CaF2 in Fm-3m, -0.75% uniaxial strain along [110] by DFT-PBE -> energy difference ΔE with respect to the unstrained lattice 0.241 meV per atom, tension-positive uniaxial stress -0.706 GPa
TaTiSi2 in R-3m, -2% biaxial strain in the (0001) plane by PET-OMat-S (machine-learned potential) -> energy difference ΔE with respect to the unstrained lattice 3.505 meV per atom, half-trace of the in-plane stress tensor (compression negative) -1.823 GPa
Zn$_{2}$SSe in P6$_{3}$mc, #186, (0001) plane strained biaxially by +3%, remaining dimensions unchanged by Stillinger-Weber (force field) -> energy difference ΔE with respect to the unstrained lattice 20.41 meV per atom, half-trace of the in-plane stress tensor (compression negative) 4.901 GPa
BiSbS$_{3}$, ultrathin sheet, uniaxial ΔL/L$_{0}$ = +1.5% along the in-plane direction orthogonal to a shortest lattice vector by DFT (LDA) -> energy difference ΔE with respect to the unstrained lattice 1.403 meV per atom, uniaxial stress as force per unit width (positive for tension) 1.137 N/m
wurtzite AlSb in P63mc, -1.2% biaxial strain in the (11-20) plane by MACE-MPA-0 (machine-learned potential) -> energy difference ΔE with respect to the unstrained lattice 2.447 meV per atom, half-trace of the in-plane stress tensor (compression negative) -1.094 GPa
CrGaF$_{5}$ in Immm, #71, +4.5% isotropic strain within the (010) plane by SevenNet-0 (machine-learned potential) -> energy difference ΔE with respect to the unstrained lattice 37.35 meV per atom, half-trace of the in-plane stress tensor (compression negative) 9.143 GPa
otavite (CdCO$_{3}$), -3.6% isotropic strain within the (10$\bar{1}$0) plane by DFT-PBE -> energy difference ΔE with respect to the unstrained lattice 13.09 meV per atom, half-trace of the in-plane stress tensor (compression negative) -4.665 GPa
MoAg in Cmmm, #65, -1.6% isotropic strain within the (100) plane by PET-OMat-S (machine-learned potential) -> energy difference ΔE with respect to the unstrained lattice 0.752 meV per atom, half-trace of the in-plane stress tensor (compression negative) -0.056 GPa
ZnGeO$_{3}$ in C2/c, #15, +3.6% [001] uniaxial strain by DFT-PBE -> energy difference ΔE with respect to the unstrained lattice 2.624 meV per atom, tension-positive uniaxial stress 1.552 GPa
HfZr$_{3}$O$_{8}$ in Pmm2, #25, ε = -2.4% along [010], all other strain components zero by DFT-PBEsol -> energy difference ΔE with respect to the unstrained lattice 8.350 meV per atom, tension-positive uniaxial stress -9.769 GPa
WMoS$_{4}$, ultrathin sheet, strained -1.5% along both in-plane axes by rev-vdW-DF2 -> energy difference ΔE with respect to the unstrained lattice 7.452 meV per atom, mean normal membrane stress (tension positive) -2.819 N/m
SnGe in R3m, +3% biaxial strain in the (0001) plane by DFT-PBEsol (remark: doubtful) -> energy difference ΔE with respect to the unstrained lattice 14.64 meV per atom
Ga$_{8}$P$_{5}$As$_{3}$ in Pm, #6, +1% isotropic strain within the (100) plane by GFN1-xTB (tight binding) -> energy difference ΔE with respect to the unstrained lattice 1.864 meV per atom, half-trace of the in-plane stress tensor (compression negative) 1.284 GPa
21R-SiC in R3m, #160, +0.75% [0001] uniaxial strain by SevenNet-0 (machine-learned potential) -> energy difference ΔE with respect to the unstrained lattice 0.712 meV per atom, tension-positive uniaxial stress 2.889 GPa
Mg$_{2}$Cd$_{2}$ZnHgTe$_{6}$ in C2, #5, +1% isotropic strain within the (100) plane by CHGNet 0.3.0 (machine-learned potential) -> energy difference ΔE with respect to the unstrained lattice 0.238 meV per atom, half-trace of the in-plane stress tensor (compression negative) 0.116 GPa
CsAgF$_{3}$ in I4/mcm, #140, +1.6% isotropic strain within the (001) plane by CHGNet 0.3.0 (machine-learned potential) -> energy difference ΔE with respect to the unstrained lattice 0.079 meV per atom, half-trace of the in-plane stress tensor (compression negative) 0.123 GPa
NbWMo2S8 in P3m1, +2.25% biaxial strain in the (0001) plane by PBE+D3(BJ) -> energy difference ΔE with respect to the unstrained lattice 14.20 meV per atom, half-trace of the in-plane stress tensor (compression negative) 5.740 GPa
SnSb$_{2}$Te$_{4}$, ultrathin sheet, strained -1% along both in-plane axes by MACE-MPA-0 (machine-learned potential) -> energy difference ΔE with respect to the unstrained lattice 1.190 meV per atom, mean normal membrane stress (tension positive) -0.811 N/m
CaZn$_{2}$Cu$_{3}$ in Cmmm, #65, ε = +3% along [100], all other strain components zero by PW91 (remark: doubtful) -> energy difference ΔE with respect to the unstrained lattice 5.601 meV per atom
Mo$_{4}$S$_{5}$Se$_{3}$ in P3m1, #156, +1% isotropic strain within the (0001) plane by r2SCAN+D3(BJ) -> energy difference ΔE with respect to the unstrained lattice 3.053 meV per atom, half-trace of the in-plane stress tensor (compression negative) 2.562 GPa
ScInN$_{2}$ in P3m1, #156, -2% isotropic strain within the (0001) plane by DFT-r2SCAN -> energy difference ΔE with respect to the unstrained lattice 8.680 meV per atom, half-trace of the in-plane stress tensor (compression negative) -4.799 GPa
SiCl$_{3}$ in C2/m, #12, shear strain of +2.25% between the [010] and [100] directions by DFT (LDA) -> energy difference ΔE with respect to the unstrained lattice 0.324 meV per atom, shear stress component 0.181 GPa
Cd$_{2}$SeTe in R3m, #160, +3% isotropic strain within the (0001) plane by r2SCAN+D4 -> energy difference ΔE with respect to the unstrained lattice 13.26 meV per atom, half-trace of the in-plane stress tensor (compression negative) 2.215 GPa
rhombohedral BaTiO3 in R3m, -3% biaxial strain in the (0001) plane by MACE-MPA-0 (machine-learned potential) -> energy difference ΔE with respect to the unstrained lattice 24.69 meV per atom, half-trace of the in-plane stress tensor (compression negative) -10.55 GPa